Calculated properties

V_O plus 2 N replacing 2 neighboring O, near the a-HfO₂/a-InGaZn₄O₇ heterointerface (0.2 Å into the amorphous HfO2 from interface 1) was studied in TASK (remark: one site in one model; shallow levels aren't counted; involves a charge at which two N have bonded as N2 or its anion; the defect moves or rebonds away from this site; its depth differs with its charge), where its equilibrium charge state for E_F = E_VBM of a-InGaZn₄O₇ equals 6 e.